DFT (PBEsol) run on rhombohedral PbCaLi2Cl6 [R3] (remark: doubtful) finished: direction-averaged hole mass mh (harmonic mean) = 2.415 m₀